DFT-r2SCAN gives Sr2Pt4SnGe3 (P-4m2) an interband ε2 (3 eV) of 5.9 and an interband ε2 (5 eV) of 6.7.

r²SCAN + SOC predicts that Ca4BiTe2I (I4/mmm) has a valence spin splitting of 0.00 meV, a valence spin splitting coefficient α of 0.00 eV Å, a conduction spin splitting of 0.00 meV and a conduction spin splitting coefficient α of 0.00 eV Å.

r²SCAN+rVV10 predicts that HgSb2S4 (C2/m) has a mean Bader charge (Hg) of 0.57 e, a mean Bader charge (Sb) of 1.29 e and a mean Bader charge (S) of -0.79 e.

DFT-HSE06 predicts that RbPbAs (P63mc) has a calculated least direct gap of 0.86 eV, a calculated band gap with spin-orbit coupling of 0.44 eV and a calculated least direct gap with spin-orbit coupling of 0.48 eV.